GGA-PBEsol run on Sn₂AuPdLa [P4/nmm, tetragonal] finished: E_f = -0.79 eV per atom
r²SCAN run on Nb11W5 [Pm-3m], neutral Nb vacancy (next to 3 Nb and 5 W), 32-atom cell, W-rich finished: formation enthalpy = 3.91 eV
r2SCAN+rVV10 run on CaGa2SiN4 [I-42m], neutral Si vacancy, 32-atom cell finished: total spin magnetic moment of the cell = 4 Bohr magnetons, largest local magnetic moment (spin contribution) = 0.711 Bohr magnetons
HSE06+D3(BJ) run on ZrPt2S3Se3 [P3m1], Cl substituting for Se (site 2 of 3), 1 in 12 (remark: doubtful: it includes the strain energy of another functional's geometry) finished: energy of substitution = 1.05 eV
GGA-PBEsol run on IrCoGa2 [P4/mmm], (110) surface, 8.3 Å film finished: net magnetization = 0.03 Bohr magnetons per atom
PBEsol+D3(BJ) run on (110)-oriented ZnMgTe₂ surface [I4̄2d, tetragonal], 15.5 Å film finished: theoretical Eg (direct) = 1.926 eV
HSE run on LiFrTe [P4/nmm, tetragonal] finished: mean atomic volume = 36.5 Å3/atom
TM run on Ga₄Au₆Sr [P6̄m2, hexagonal], substitutional Sn impurity at the Ga site (Sn_{Ga}) (9-fold site), 1 in 12 finished: density of states within about 0.4 eV of the Fermi energy = 0.335 states/eV per atom
r²SCAN run on Hg₃Cd₂Te₅ [Cm, monoclinic], neutral vacant Cd site (Va_{Cd}), 30-atom cell finished: average outward movement of the atoms coordinating the defect site = -0.250 Å, largest displacement of a host atom = 0.286 Å
GGA-PBEsol run on Sn₃CuAu [P1̄, triclinic] (remark: without LO-TO splitting) finished: highest phonon wavenumber at q = 0 (without LO–TO splitting) = 179 cm⁻¹
DFT-LDA run on (100)-oriented AlCoGe surface [P4/nmm, tetragonal], 9.7 Å film (remark: doubtful: the differences between the cells may be largely numerical noise or rounding) finished: work function φ = 4.79 eV
GGA-PBEsol run on Ga₃Pt₄La₂Si [C222, orthorhombic], substitutional Ge impurity at the Ga site (Ge_{Ga}) (5-fold site), 1 in 9 finished: density of states within about 0.4 eV of the Fermi energy = 0.538 states/eV per atom
AM05 run on Pd₉Cr₂Sb [P4/mmm, tetragonal], neutral Sb on the Pd site (Sb_{Pd}) (site 1 of 4), 24-atom cell, from the pure elements (remark: doubtful: it includes the strain energy of another functional's geometry) finished: formation enthalpy = 1.96 eV
N12-SX run on PbBi3Fe3TiO12 [P1], neutral Pb-on-Bi antisite (site 2 of 3), 40-atom cell (remark: not the ground state; doubtful) finished: theoretical largest spacing between adjacent energy levels near the Fermi level = 1.674 eV
r²SCAN run on CuNi₄Ti [F4̄3m, cubic], substitutional Fe impurity at the Cu site (Fe_{Cu}), 1 in 4 finished: lattice parameter along the a axis = 6.540 Å, average distance from the dopant site to its 16 nearest neighbors = 2.741 Å, per-atom volume change ΔV/V0 = 0.587 %
HSE run on (010)-oriented CaBa₅ surface [Amm2, orthorhombic], 6.4 Å film (remark: doubtful: the cells may differ in a second way, such as a distortion that only some of them made, so their differences needn't come from the stated change) finished: density of states within about 0.2 eV of the Fermi energy = 1.339 states/eV per atom
HSE run on Ir3Ni5Si8 [Cm] finished: density of states within about 0.4 eV of the Fermi energy = 0.142 states/eV per atom
DD-r2SCANH run on Zn₃Cd₂Te₅ [R3m, rhombohedral], substitutional Se impurity at the Te site (Se_{Te}) (site 4 of 5), 1 in 20 finished: theoretical largest spacing between adjacent energy levels near the Fermi level = 1.843 eV, theoretical E_LUMO − E_HOMO = 1.843 eV [experiment: Cd0.4Zn0.6Te (alloy, zinc blende, F-43m): optical gap 1.7 eV (film, direct; thermally evaporated, annealed at 400 C in Ar, UV-VIS-NIR spectroscopy)]
r²SCAN run on (112̄0)-oriented CuGePS surface [R3m, rhombohedral], 9.3 Å film finished: valence band maximum below the vacuum level = 5.13 eV
GGA-PBEsol run on Pd₅Pt₅Fe₂ [C2/m, monoclinic] finished: density of states within about 0.4 eV of the Fermi energy = 0.984 states/eV per atom, spin polarization near the Fermi level = -10.13 %, largest local magnetic moment (spin contribution) = 3.239 Bohr magnetons
GGA-PBEsol run on (101̄0)-oriented Sn₂AuCo₃ surface [P3̄m1, trigonal], 14.9 Å film finished: work function φ = 4.57 eV
HSE run on Tl₂AgAsSe₄ [P1, triclinic], neutral As on the Se site (As_{Se}) (site 3 of 4), 32-atom cell finished: theoretical largest spacing between adjacent energy levels near the Fermi level = 0.774 eV, theoretical E_LUMO − E_HOMO = 0.453 eV, total spin magnetic moment of the cell = 1 Bohr magnetons, largest local magnetic moment (spin contribution) = 0.237 Bohr magnetons
BEEF-vdW run on CdP₂ [Pna2₁, orthorhombic], substitutional Tl impurity at the Cd site (Tl_{Cd}), 1 in 8 (remark: doubtful: it includes the strain energy of another functional's geometry) finished: energy of substitution = 1.29 eV
r²SCAN run on Au₂MnNb [P4/mmm, tetragonal], neutral B at an interstitial site (Bᵢ), 32-atom cell finished: density of states within about 0.4 eV of the Fermi energy = 0.572 states/eV per atom, total spin magnetic moment of the cell = 0.000 Bohr magnetons, largest local magnetic moment (spin contribution) = 4.048 Bohr magnetons
r²SCAN run on Au₃BaGe [C2/m, monoclinic], substitutional Zn impurity at the Au site (Zn_{Au}) (4-fold site), 1 in 18 finished: density of states within about 0.4 eV of the Fermi energy = 0.361 states/eV per atom
GGA-PBEsol run on PtIr₃Mo₂W₂ [Pmm2, orthorhombic], neutral vacant W site (Va_{W}), 32-atom cell, from the pure elements finished: formation enthalpy = 3.51 eV
GGA-PBEsol run on Ir₃Mo [P6₃/mmc, hexagonal], substitutional Ti impurity at the Ir site (Ti_{Ir}), 1 in 18 finished: density of states within about 0.4 eV of the Fermi energy = 0.685 states/eV per atom
r²SCAN run on La5Pt2Sn [Fmmm] finished: density of states within about 0.4 eV of the Fermi energy = 0.943 states/eV per atom
HISS run on (100)-oriented ScY₂Ge₂ surface [P4/mbm, tetragonal], 10.9 Å film finished: theoretical bandgap = 0.00 eV
HSE run on AlRe₈Ti₃ [P3m1, trigonal] finished: density of states within about 0.4 eV of the Fermi energy = 0.562 states/eV per atom
r2SCAN+rVV10 run on AgMo₇ [P4/mmm, tetragonal], neutral vacant Mo site (Va_{Mo}) (site 1 of 3), 32-atom cell, Mo-rich finished: formation enthalpy = 2.04 eV
DFT-LDA run on MgRhSb [F-43m], (110) surface, 13.1 Å film finished: density of states within about 0.2 eV of the Fermi energy = 0.603 states/eV per atom